According to r2SCAN meta-GGA, neutral V(P) (next to 4 Ga) in ordered Ga0.75Al0.25P (Amm2) (32-site supercell, all Δμ = 0 relative to the elemental phases) (remark: doubtful: it includes the strain energy of another functional's geometry) has a formation enthalpy of 4.1 eV.
At the DFT (PBE) level, neutral V(In) in InSc2 (P6_3/mmc) (36-atom host supercell, Sc-rich regime) shows a formation enthalpy of 1.0 eV.